Task: estimate the DFT-r2SCAN result for brittle cleavage parallel to the (10-14) crystallographic plane of rhombohedral Al2O3 (aluminum(III) oxide) (R-3c) (corundum-type structure, a cut that shares one atomic plane's atoms between the two sides, with O outermost on both sides) (remark: this cut was chosen for its relaxed work, and a flat one may break fewer bonds).
Answer: bonds cut per unit area of the cleavage plane 24.1 per nm²

Q: What does rev-vdW-DF2 give for an ordered monolayer of the phosphonic acid C18H39O3P (R-PO(OH)2 → RPO3H* + ½ H2, R = octadecyl) on clean ZrN(100) surface (coverage 3.82 molecules nm⁻², 2 per surface cell) (remark: this kind of calculation missed its lab check; such changes were mostly too negative)?
A: The Φ_coated − Φ_uncoated is 0.24 eV.

Task: estimate the DFT-HSE06 result for a complex of a nitrogen substitutional on oxygen and a sulfur substitutional on oxygen in B4 zinc monoxide (charge 0, spin 1/2, about Cs symmetry, nucleus: Zn with 3 O at 1.96 Å and 1 S at 2.29 Å, 5.22 Å from the atom with the most spin).
Answer: C_Q(⁶⁷Zn) 13.6 MHz, electric field gradient asymmetry parameter 0.14, Voronoi spin population of the atom 0.014 electrons, s contribution to the site's PAW-sphere spin magnetisation 0.001 electrons, p contribution to the site's PAW-sphere spin magnetisation 0.005 electrons and d-orbital spin population in the atom's PAW sphere 0.004 electrons

Task: estimate the LAK on r²SCAN geometries result for a Zn atom (bonded to 4 O; 3.53 Å from the defect) at interstitial H (charge -1; as H on metal; nearest metals In at 1.9 Å, In at 2.0 Å, In at 2.6 Å, In at 3.2 Å and In at 3.5 Å) in amorphous indium-zinc oxide (1:1 In:Zn) (remark: such values missed their lab check; a learned potential made the glass; usually not the lowest form at this charge).
Answer: C_Q(⁶⁷Zn) 18.6 MHz

Task: estimate the harmonic transition-state theory on r²SCAN+rVV10//rev-vdW-DF2 result for SiH3CH3* dissociation to SiH2CH3* + H* over Br-precovered (8.8 nm⁻²), Si-terminated C54-TiSi2(111) (cell cross-section 1.36 nm^2) (remark: the same calculation in rev-vdW-DF2 missed its lab check on clean surfaces' barriers; the surface itself rearranges; an adsorbed state may be short-lived; the layer has a lower arrangement that the search missed; the search may have missed a lower arrangement of the layer; may include a further rebuilding of the surface; the layer is metastable).
Answer: log10 of the forward rate constant in s⁻¹ at 200 °C 0.0, log10 of the forward rate constant in s⁻¹ at 300 °C 1.9 and log10 of the forward rate constant in s⁻¹ at 400 °C 3.2

Q: What does DFT-HSE06 give for Sn on Hf's site next to interstitial O in monoclinic HfO2 (P21/c) (charge +1, spin 1/2, about C1 symmetry, nucleus: Sn with 7 O at 2.03 to 2.40 Å, part of the defect, 2.84 Å from the atom with the most spin) (remark: the isotropic part lacks core polarization)?
A: The ¹¹⁹Sn isotropic hyperfine parameter is -6.55 MHz and the anisotropic part (A∥ − a)/2 of the ¹¹⁹Sn hyperfine interaction is -5.95 MHz.

Q: What does r²SCAN with HSE06 band edges give for a silver substitutional on zinc in cubic ordered Mg0.125Zn0.875Se (F-43m) (ordered alloy, 4b site with 4 Se nearest neighbors at an average distance of 2.47 Å, chemical potentials set to those of the pure elements) (remark: not checked against measurements)?
A: The defect formation energy at mid-gap is 1.78 eV and the ground-state defect charge for E_F − E_V = E_g/2 is -1 e.

Task: estimate the rev-vdW-DF2 result for a single Ir adatom on 3%-biaxially-tensile-strained monolayer WS2 (remark: the same calculation in r2SCAN+rVV10 missed its lab check on barriers).
Answer: hopping barrier along the easiest diffusion direction 1.216 eV

Q: What does RPBE//rev-vdW-DF2 give for cyclo[CH(O)CHCH2CH2CHCH] adsorbed on Ir(100) (remark: the same calculation in rev-vdW-DF2 missed its lab check)?
A: The formation energy taking H2O(g), CH4(g) and H2(g) as reference states is 7.08 eV.

Q: What does harmonic transition-state theory on r²SCAN+rVV10//rev-vdW-DF2 give for the reaction ScCp2Cl* → Sc(cyclo[CCHCHCHCH])CpCl* + H* on Al/Sc-terminated Al3Sc(111) precovered with 10.3 H per nm² (2.03 nm² cell) (remark: the same calculation in rev-vdW-DF2 missed its lab check on clean surfaces' barriers; any barrier to entering the layer is left out; may be too fast, as any rise to the separated fragments isn't counted)?
A: The log10 of the reactive sticking coefficient at 300 °C, neglecting site blocking by the layer is -5.8.

Q: What does DFT-HSE06 give for H interstitial near the GeO2–Ge(111) interface (distance to interface 1 = 2.2 Å, in a-GeO2, CN(O) = 1 at q = +1, CN(O) = 1 at q = -1) (remark: one site in one model; includes a wider rearrangement of the stack; the H stays a proton, with its electrons on the stack's own atoms; this method missed its lab check)?
A: The effective correlation energy U for defect charge q = 0 is -0.30 eV.

Q: What does PW6B95-D3(BJ)//ωB97X-D3(BJ) give for the reactant complex of the gas-phase abstraction Ru(CH3)Cp(CO)2 + Cl → Ru(CH2)Cp(CO)2 + HCl (doublet state) (remark: not checked against measurements)?
A: The ΔH_298 with respect to the isolated reactants is -85.5 kJ/mol.